With HSE06 with spin-orbit coupling, we obtain for K₂Bi₂Ta₂WO₁₂ (space group Aea2) an overall uniaxial spin fraction at the conduction band minimum in HSE06 of 100 %, a valley splitting at the valence band maximum (HSE06) of 0.000 meV and an Eg^dir − Eg (HSE06+SOC) of 0.02 eV. With HSE06 with spin-orbit coupling, we obtain for Cs₄HgTeF₄ (space group P3m1) an overall uniaxial spin fraction at the conduction band minimum in HSE06 of 50 %, a valley splitting at the valence band maximum (HSE06) of 0.000 meV and an Eg^dir − Eg (HSE06+SOC) of 0.00 eV. With HSE06 with spin-orbit coupling, we obtain for Ca₂CdBiAs (space group Cmc2₁) an overall uniaxial spin fraction at the conduction band minimum in HSE06 of 85 %, an Eg^dir − Eg (HSE06+SOC) of 0.01 eV and a valley splitting at the valence band maximum (HSE06) of 0.000 meV.